According to PBE0-D3(BJ)//ωB97X-D3(BJ), the product complex of the gas-phase ligand exchange Cu(hfac)(cod) + AlH3 → CuH(cod) + AlH2(hfac) (singlet; cod: 1,5-cyclooctadiene, hfac: hexafluoroacetylacetonate) (remark: not checked against measurements) has a H − H(separated reactants) at 298 K of -194.5 kJ mol⁻¹.
At the PW6B95-D3(BJ)//ωB97X-D3(BJ) level, the product complex of the gas-phase ligand exchange Hf(N(CH3)2)4 + AlCl3 → Hf(N(CH3)2)3Cl + Al(N(CH3)2)Cl2 (singlet) (remark: not checked against measurements) shows a H − H(separated reactants) at 298 K of -271.3 kJ mol⁻¹.
According to PBE0-D3(BJ)//ωB97X-D3(BJ), the pre-reaction complex of the gas-phase protolysis RuF5 + CH3CH2OH → Ru(CH3CH2O)F4 + HF (quartet state) (remark: not checked against measurements) has a H − H(separated reactants) at 298 K of -160.4 kJ mol⁻¹.
According to ωB97M-V//ωB97X-D3(BJ), the pre-reaction complex of the gas-phase ligand exchange NbHCl4 + AlH3 → NbH2Cl3 + AlH2Cl (total electron spin 0) (remark: not checked against measurements) has a H − H(separated reactants) at 298 K of -98.0 kJ mol⁻¹.
At the ωB97M-V//ωB97X-D3(BJ) level, an intermediate of the gas-phase protolysis Ti(N(CH3)2)3Cp + HCOOH → Ti(N(CH3)2)2(HCOO)Cp + HN(CH3)2 (singlet, whose only reacting bonds are the old Ti-N and the new H-N) (remark: not checked against measurements) shows a H − H(separated reactants) at 298 K of -59.9 kJ mol⁻¹.
According to ωB97M-V//ωB97X-D3(BJ), the reactant complex of the gas-phase protolysis MoO2(acac)2 + HCOOH → MoO2(HCOO)(acac) + Hacac (singlet; Hacac: acetylacetone (enol), acac: acetylacetonate) (remark: not checked against measurements) has a H − H(separated reactants) at 298 K of -49.5 kJ mol⁻¹.
At the ωB97M-V//ωB97X-D3(BJ) level, the reactant complex of the gas-phase silylation MoO2(acac)2 + SiH2Cl2 → MoO2(SiHCl2)(acac) + Hacac (singlet; Hacac: acetylacetone (enol), acac: acetylacetonate) (remark: not checked against measurements) shows a H − H(separated reactants) at 298 K of -28.4 kJ mol⁻¹.
At the ωB97M-V//ωB97X-D3(BJ) level, the reactant complex of the gas-phase ligand exchange AlF3 + GeH4 → AlHF2 + GeH3F (singlet) (remark: not checked against measurements) shows a H − H(separated reactants) at 298 K of -32.5 kJ mol⁻¹.
According to r2SCAN-D4//ωB97X-D3(BJ), the product adduct in the gas-phase ligand-exchange reaction of BBr2CH2CH3 with Zn(C2H5)2 to give BBr(CH2CH3)2 and Zn(C2H5)Br (total electron spin 0) (remark: not checked against measurements) has a H − H(separated reactants) at 298 K of -156.3 kJ mol⁻¹.
According to r2SCAN-D4//ωB97X-D3(BJ), the product complex for the gas-phase abstraction reaction RhCl3 + GeH3 → RhCl2 + GeH3Cl (spin multiplicity 2) (remark: not checked against measurements; a ground state's spin is unsure) has a H − H(separated reactants) at 298 K of -264.2 kJ mol⁻¹.
According to ωB97M-V//ωB97X-D3(BJ), the pre-reaction complex of Co(acac)2 with CH3CH(CH3)OH in the gas-phase protolysis giving Co(CH3CH(CH3)O)(acac) and Hacac (quartet; Hacac: acetylacetone (enol), acac: acetylacetonate) (remark: not checked against measurements) has a H − H(separated reactants) at 298 K of -36.1 kJ mol⁻¹.
According to ωB97M-V//ωB97X-D3(BJ), the product complex of the gas-phase abstraction Ti(CH3)Cl3 + NH2 → Ti(CH2)Cl3 + NH3 (doublet) (remark: not checked against measurements) has a H − H(separated reactants) at 298 K of -94.7 kJ mol⁻¹.
According to ωB97M-V//ωB97X-D3(BJ), the product adduct in the gas-phase ligand-exchange reaction of WH3(O)Cl with AlH3 to give WH4(O) and AlH2Cl (total electron spin 0) (remark: not checked against measurements) has a H − H(separated reactants) at 298 K of -165.3 kJ mol⁻¹.
At the ωB97M-V//ωB97X-D3(BJ) level, the pre-reaction complex of the gas-phase protolysis Al(CH3)2Cl + PH3 → Al(CH3)2(PH2) + HCl (total electron spin 0) (remark: not checked against measurements) shows a H − H(separated reactants) at 298 K of -44.8 kJ mol⁻¹.
At the ωB97M-V//ωB97X-D3(BJ) level, the reactant complex of the gas-phase abstraction MoHCp(CO)3 + Cl → MoCp(CO)3 + HCl (doublet) (remark: not checked against measurements) shows a H − H(separated reactants) at 298 K of -104.3 kJ mol⁻¹.
At the PW6B95-D3(BJ)//ωB97X-D3(BJ) level, the complex formed between RhH(PF3)4 and NH2 prior to the gas-phase abstraction yielding Rh(PF3)4 and NH3 (spin multiplicity 2) (remark: not checked against measurements) shows a H − H(separated reactants) at 298 K of -7.3 kJ mol⁻¹.
At the PBE0-D3(BJ)//ωB97X-D3(BJ) level, the product adduct in the gas-phase ligand-exchange reaction of TiHI3 with AlH3 to give TiH2I2 and AlH2I (total electron spin 0) (remark: not checked against measurements) shows a H − H(separated reactants) at 298 K of -138.1 kJ mol⁻¹.
At the PBE0-D3(BJ)//ωB97X-D3(BJ) level, the product complex of the gas-phase ligand exchange MoH2Cp2 + TiCl4 → MoHCp2Cl + TiHCl3 (singlet) (remark: not checked against measurements) shows a H − H(separated reactants) at 298 K of 30.4 kJ mol⁻¹.
According to PBE0-D3(BJ)//ωB97X-D3(BJ), an intermediate of the gas-phase reaction Hf(N(CH3)2)3Cp + cyclo[NHSiH2NHSiH2] → Hf(NHSiH2NHSiH2N(CH3)2)(N(CH3)2)2Cp (singlet, with both the old and the new bonds, off the path; second reactant: a molecular model of a silazane ring of two Si; surface modeled: silicon nitride) (remark: not checked against measurements; a structure keeps a stray imaginary mode) has a H − H(separated reactants) at 298 K of -57.8 kJ mol⁻¹.
At the PW6B95-D3(BJ)//ωB97X-D3(BJ) level, the product complex of the gas-phase ligand exchange IrCl(CO)3 + Al(N(CH3)2)3 → Ir(N(CH3)2)(CO)3 + Al(N(CH3)2)2Cl (singlet) (remark: not checked against measurements) shows a H − H(separated reactants) at 298 K of -167.3 kJ mol⁻¹.
According to PBE0-D3(BJ)//ωB97X-D3(BJ), the pre-reaction complex of the gas-phase ligand exchange AlH2(CH3) + BH3 → AlH3 + BH2CH3 (total electron spin 0) (remark: not checked against measurements) has a H − H(separated reactants) at 298 K of -187.5 kJ mol⁻¹.
At the r2SCAN-D4//ωB97X-D3(BJ) level, the pre-reaction complex of the gas-phase protolysis AlH(CH3)2 + H2O2 → AlH(CH3)(OOH) + CH4 (total electron spin 0) (remark: not checked against measurements) shows a H − H(separated reactants) at 298 K of -80.9 kJ mol⁻¹.
At the PBE0-D3(BJ)//ωB97X-D3(BJ) level, the product adduct in the gas-phase ligand-exchange reaction of Mo(CH2CHCH2)4 with AlH3 to give MoH(CH2CHCH2)3 and AlH2(CH2CHCH2) (total electron spin 0) (remark: not checked against measurements) shows a H − H(separated reactants) at 298 K of -152.2 kJ mol⁻¹.
At the ωB97M-V//ωB97X-D3(BJ) level, the Rh(Me-amd)(CO)·HBr reactant complex preceding gas-phase oxidative addition to give RhH(Me-amd)Br(CO) (singlet; Me-amd: N,N'-dimethylacetamidinate) (remark: not checked against measurements) shows a H − H(separated reactants) at 298 K of -72.0 kJ mol⁻¹.